Si in Fd-3m, No. 227, Zn substituting for Si at the Lomer dislocation, Burgers vector 1/2⟨110⟩, line along ⟨110⟩, glide plane (001), core structure: 5/7 ring, one defect per 15.4 Å of line / r²SCAN (remark: this method missed its lab check; may be much too strong, as the cell's other dislocations add to the shear; the crystal between the cell's cores is strongly sheared) / defect–dislocation binding energy at midgap EF, q = -2 at the core and q = -1 in the bulk, positive for attraction 1.15 eV / Eb to the dislocation (q = 0, Eb > 0 attractive) 0.99 eV / Eb to the dislocation (q = -1, Eb > 0 attractive) 1.07 eV / Eb to the dislocation (q = -2, Eb > 0 attractive) 1.22 eV
cubic BN, interstitial chlorine, charge +1, no free-carrier scattering / r²SCAN + T-matrix and Boltzmann transport (remark: this method missed its lab check on dopants that give free carriers; the defect's scattering is probably a little low; may not be converged in the phonon mesh; rough, as a distortion around the defect is nearly unstable) / threshold defect concentration (10% decrease in lattice thermal conductivity κ_lat, 300 K) 2.1e+18 per cm³ / threshold defect concentration (50% decrease in lattice thermal conductivity κ_lat, 300 K) 2.9e+19 per cm³
silicon on the carbon site near the interface of SiO2 with the polar faces of 4H-SiC (model 3), 6.4 Å into the 4H-SiC from interface 1, the Si face, (0001), of 4H-SiC against SiO2, at a site bonded to 4 Si / HSE (remark: one site in one model; this method missed its lab check) / E_opt(+1 → 0) above EV of 4H-SiC 0.75 eV / structural relaxation energy after vertical charging, q = +1 to q = 0 0.39 eV / E_opt(0 → +1) above EV of 4H-SiC 0.04 eV / structural relaxation energy after vertical charging, q = 0 to q = +1 0.32 eV / offset ΔQ of the potential energy minima in the configuration coordinate diagram, +1/0 1.1 amu^½ Å
0.25 ML O(fcc)/Ir(111)-(2×2), surface Ir atom (bonded to H, O and 9 Ir; 1.2 Å below the adsorbate-free surface's top heavy atom; one of 2 alike) beside reacted SiH2(NMe2)2 (split into C4H12N2Si (on Ir and O), H (on O) and H (on Ir)), coverage 0.98 per nm² / r²SCAN ΔSCF on r²SCAN+rVV10 geometries (remark: its lab check passed, but had no case like this; other products may be lower) / Ir 4f7/2 binding energy (referenced to the Fermi level, calibrated to one measured line) 60.66 eV / ΔBE(Ir 4f7/2) vs. the substrate peak -0.15 eV / initial-state term of ΔEB(Ir 4f7/2) relative to the substrate line -0.17 eV / ΔBE_final(Ir 4f7/2) vs. substrate peak 0.02 eV
gadolinium-doped HfO2 in the polar Pca2_1 phase, Gd on 6.25% of cation sites with compensating V_O on 1.56% of O sites, (111) film at -1% biaxial strain, one quasi-random Hf30Gd2O63 cell, uniform polarization reversal with oxygen crossing the cation planes, through Pbcm / r²SCAN+rVV10 (remark: this method missed its lab check; real films switch at far lower fields) / Ec,int from the path's maximum slope, forward direction 17.9 MV/cm / backward intrinsic coercive field (maximum-slope estimate from the switching path) 17.4 MV/cm
Co in Fm-3m, No. 225, atomic N_ads on the (111) face, unreconstructed, with the B step (close-packed, with a triangular microfacet), on the vicinal (332) surface with terraces 11.3 Å wide, one N per 7.3 Å of step, with N at the step, bonded to 1 Co of the terrace, 1 Co of the step's edge and 2 Co of the step's foot / GGA-PBEsol (remark: converged only to about 0.04 eV) / ΔΦ relative to the clean surface 0.06 eV
dissociation of adsorbed HCOOH into adsorbed COOH and H on CH2CHCH2-precovered Rh(211) (2.8 CH2CHCH2 per nm²), 1.07 nm² cell / rev-vdW-DF2 (remark: not checked against measurements) / energy change of the surface reaction, each species adsorbed on its own -0.65 eV
clean Mo(110) surface, surface Mo atom (bonded to 10 Mo, and to 2 C of the adsorbate; 0.1 Å above the adsorbate-free surface's top heavy atom) beside intact adsorbed RuCp2, coverage 0.89 per nm² / PBEsol ΔSCF on r²SCAN+rVV10 geometries (remark: its lab check passed, but had no case like this; partly dissociated, with a bond stretched by over 18%) / Mo 3d5/2 binding energy (referenced to the Fermi level, calibrated to one measured line) 227.80 eV / ΔBE(Mo 3d5/2) vs. the substrate peak -0.09 eV
antipolar o-HfO2 (Pbca) with 3.12% of cation sites occupied by Si and 3.12% by Ce, stress-free, one quasi-random Hf30SiCeO64 cell / r²SCAN+rVV10 (remark: not checked against measurements) / theoretical E_gap (counting any defect levels) 2.34 eV
gaseous AlEt3, name: triethylaluminium / G0W0@ωB97X-D3(BJ)//ωB97X-D3(BJ) (remark: not checked against measurements) / EB of occupied level 8 (numbered from the HOMO, degenerate levels grouped) 19.9 eV / EB of occupied level 9 (numbered from the HOMO, degenerate levels grouped) 23.7 eV
low-density a-InGaZnO4 model with ρ = 4.75 g·cm⁻³, Ga atom (with a share of the trapped electrons; neighbours O at 1.85, 1.97, 2.06 and 2.27 Å; nearest metal Zn at 2.74 Å; 1.43 Å from the defect) at an O vacancy (charge 0; the missing O was bonded to 2 In and 1 Ga; nearest metals Ga at 1.4 Å, In at 2.0 Å, In at 2.0 Å, Ga at 3.1 Å and Zn at 3.1 Å) / HSE06 on r²SCAN geometries (remark: such values missed their lab check; a learned potential made the glass) / ⁷¹Ga quadrupole coupling constant (C_Q) -20.4 MHz / EFG asymmetry parameter η 0.63
gas-phase reaction SiH(CH3)(NH2)2 + NH3 → SiH(NH2)3 + CH4 / transition-state theory with Eckart tunneling on PBE0-D3(BJ)//ωB97X-D3(BJ) (remark: the same calculation in ωB97M-V missed its lab check on rates) / common logarithm of the high-pressure limiting rate coefficient in cm³ molecule⁻¹ s⁻¹ at 100 °C -36.1 / common logarithm of the high-pressure limiting rate coefficient in cm³ molecule⁻¹ s⁻¹ at 200 °C -31.7 / common logarithm of the high-pressure limiting rate coefficient in cm³ molecule⁻¹ s⁻¹ at 300 °C -28.7 / common logarithm of the high-pressure limiting rate coefficient in cm³ molecule⁻¹ s⁻¹ at 400 °C -26.6
HfSiO4 in I41/amd, Al on Si's site next to Ti on Hf's site, charge +1, spin 1, about C1 symmetry, nucleus: Si with 4 O at 1.60 to 1.65 Å, 3.47 Å from the atom with the most spin / DD-PBE0 on HSE06 geometries / spin-up minus spin-down electron count in the atom's Voronoi cell -0.004 electrons
(101) face of α-cristobalite (SiO2) bearing 4.9 single silanols (≡Si–OH) per square nanometre, reaction O-AlMe(OiPr)* + H2O2 → O-Al(OMe)(OiPr)* + H2O (oxidant's insertion; following O-H* + AlMe2(OiPr) → O-AlMe(OiPr)* + CH4; the grafted Al is bonded to one O and one OH of the surface), 1.63 nm² cell / HSE06-D3(BJ)//r²SCAN+rVV10 with a ωB97M-V cluster correction (remark: not checked against measurements) / E(pre-reaction complex) − E(surface) − E(gas-phase reactant) -0.81 eV / net energy change from isolated reactants to isolated products -3.76 eV / pre-desorption reaction energy E_rxn (vs. separated reactants) -4.28 eV / energy cost of releasing the product molecule from the surface into the gas phase 0.52 eV
O vacancy near the interface of a HfO2 and SiO2 bilayer on Si(001), HfO2 outermost, 0.4 Å into the amorphous SiO2 from interface 3, the second interface of SiO2 with HfO2, at a site bonded to 2 Hf + 1 Si / HSE (remark: one site in one model; this method missed its lab check) / A_iso(177Hf) of the atom with the highest spin population, q = +1 245.4 MHz
tin-doped P6₃mc AlN with 1.39% substitution on the aluminum sublattice (6.7×10²⁰ dopant atoms/cm³), periodic array of neutral dopants, at the undoped r2SCAN lattice, no spin-orbit coupling / LAK on r²SCAN geometries (remark: not checked against measurements) / mean energy of the majority-spin Sn p level in the conduction band (above the valence band edge) 5.72 eV / bottom of the majority-spin Sn p level in the conduction band (above the valence band edge) 5.58 eV / top of the majority-spin Sn p level in the conduction band (above the valence band edge) 5.78 eV / filling of the majority-spin Sn p level in the conduction band 0.0 % / share on Sn of the majority-spin Sn p level in the conduction band 36 %